Computed values

Calculations on RuB2 (ruthenium boride) (P6/mmm, #191) with r2SCAN yield a root mean square Fermi velocity of 4.31 10⁵ m/s, a plasma frequency along the a axis of 5.81 eV, an ωp (E ∥ b) of 5.81 eV and a plasma frequency for light polarized along c of 6.79 eV. Calculations on ScTi3N4 (scandium titanium nitride) (Cmmm, #65) with r2SCAN yield a root mean square Fermi velocity of 5.93 10⁵ m/s, a plasma frequency along the a axis of 5.92 eV, an ωp (E ∥ b) of 6.03 eV and a plasma frequency for light polarized along c of 5.95 eV. Calculations on Pt2Te3 (R-3m) with r2SCAN yield a root mean square Fermi velocity of 6.91 10⁵ m/s, a plasma frequency along the a axis of 4.15 eV, an ωp (E ∥ b) of 4.15 eV, a plasma frequency for light polarized along c of 2.44 eV and a mean in-plane plasma energy ħω_p from r²SCAN of 4.15 eV. Calculations on Ta2Be intermetallic (I4/mcm, #140) with r2SCAN yield a root mean square Fermi velocity of 4.17 10⁵ m/s, a plasma frequency along the a axis of 3.83 eV, an ωp (E ∥ b) of 3.83 eV and a plasma frequency for light polarized along c of 4.82 eV. With r2SCAN, we obtain for Sr2Nb5O9 (P4/mmm) a root mean square Fermi velocity of 5.72 10⁵ m/s, a plasma frequency along the a axis of 3.66 eV, an ωp (E ∥ b) of 3.66 eV and a plasma frequency for light polarized along c of 1.33 eV. Calculations on Li2CoGa8 intermetallic (P4/mmm, #123) with r2SCAN yield a root mean square Fermi velocity of 9.12 10⁵ m/s, a plasma frequency along the a axis of 6.95 eV, an ωp (E ∥ b) of 6.95 eV and a plasma frequency for light polarized along c of 5.00 eV. With r2SCAN, we obtain for Li4Ta3TeO12 (P1, #1) a root mean square Fermi velocity of 3.18 10⁵ m/s, a plasma frequency along the a axis of 1.79 eV, an ωp (E ∥ b) of 1.84 eV and a plasma frequency for light polarized along c of 1.80 eV. With r2SCAN, we obtain for WRu3 intermetallic (P6_3/mmc, #194) a root mean square Fermi velocity of 3.92 10⁵ m/s, a plasma frequency along the a axis of 4.73 eV, an ωp (E ∥ b) of 4.73 eV and a plasma frequency for light polarized along c of 6.41 eV. With r2SCAN, we obtain for NbO (niobium oxide) (Pm-3m, #221) a root mean square Fermi velocity of 6.18 10⁵ m/s. With r2SCAN, we obtain for Sc3MgCu4 intermetallic (R-3m, #166) a root mean square Fermi velocity of 4.85 10⁵ m/s, a plasma frequency along the a axis of 4.46 eV, an ωp (E ∥ b) of 4.46 eV and a plasma frequency for light polarized along c of 4.17 eV. Calculations on Hf2GaSb3 (hafnium gallium antimonide) (P-4m2, #115) with r2SCAN yield a root mean square Fermi velocity of 6.57 10⁵ m/s, a plasma frequency along the a axis of 4.78 eV, an ωp (E ∥ b) of 4.78 eV and a plasma frequency for light polarized along c of 2.15 eV. With r2SCAN, we obtain for IrCu3 (Pnma) a root mean square Fermi velocity of 3.84 10⁵ m/s, a plasma frequency along the a axis of 3.53 eV, an ωp (E ∥ b) of 2.72 eV and a plasma frequency for light polarized along c of 4.07 eV.